crystal	space group	method	magnetization M [μB per atom]
rhombohedral NaAgSn2Te4	R-3m	r²SCAN+rVV10	0.00
cubic LiSn3Se4	Pm-3m	r²SCAN+rVV10	0.00
Li2ICl	Fd-3m	r²SCAN+rVV10	0.00
Na4OI2	I4/mmm	r2SCAN	0.00
triclinic PdAsP	P-1	r²SCAN+rVV10	0.00
monoclinic mercuric molybdate	C2/c	r²SCAN+D4	0.00
YbAg4	Pnma	PBE	0.00
Li5Cd2O4	P2/c	HSE06	0.00
trigonal La2PI2	P-3m1	optB86b-vdW	0.00
orthorhombic CsLaZnTe3	Cmcm	r²SCAN+rVV10	0.00
hexagonal BaCeAs2	P6_3/mmc	r²SCAN+rVV10	0.00
hexagonal ThHg2	P6/mmm	r2SCAN	0.00
monoclinic Mo2Sb3BO12	C2/c	r2SCAN	0.00
La3ThSb2	P-4m2	r2SCAN	0.21
Sc4CS2	Cmmm	r2SCAN	0.00
trigonal Sr2ClF3	P-3m1	r2SCAN	0.00
tetragonal CaPt2Al2	I4/mmm	PBEsol	0.00
La2MgSi2	P4/mbm	r²SCAN+rVV10	0.00
triclinic CsMo4S8	P-1	r²SCAN+rVV10	0.00
orthorhombic Na2BeH4	Fddd	r²SCAN+D3	0.00
orthorhombic La3ScN4	Cmmm	r2SCAN	0.00
rhombohedral Ti2CH	R-3m	r2SCAN	0.00
tetragonal K4InBr5	I4/m	vdW-DF-cx	0.00
LiYSiO4	Pna21	r2SCAN	0.00
NaLi3(SO4)2	P21	r2SCAN	0.00
Hg3SnF6	R-3	r²SCAN+rVV10	0.00
tetragonal BeB2Se4	P4_2/m	r2SCAN	0.00
trigonal BaZn2N2	P-3m1	r2SCAN	0.00
triclinic Al(SCN)S	P-1	r²SCAN+rVV10	0.00
monoclinic AgCdTeI	Cc	r²SCAN+rVV10	0.00
tetragonal CsScPt4P2	P4/mmm	r²SCAN+rVV10	0.00
orthorhombic MnMoN2	Pbcm	r2SCAN	0.00